First-principles data

r2SCAN molecular dynamics run on Si(100)-(2×1) with Br-saturated dimers (1 Br on each dimer Si), recoil ejection of Br from the surface, 4.879 eV Br recoil perpendicular to and away from the surface, outermost site, 1 Br–Si surface bond, cell area 1.18 nm², 0 K, one run finished: atomic-sphere magnetic moment of the Br at t = 16.14 fs = 0.00 μB, atomic-sphere magnetic moment of the Br at t = 34.81 fs = 0.00 μB, atomic-sphere magnetic moment of the Br at t = 53.45 fs = 0.00 μB, atomic-sphere magnetic moment of the Br at t = 81.28 fs = 0.00 μB, atomic-sphere magnetic moment of the Br at t = 121.02 fs = 0.46 μB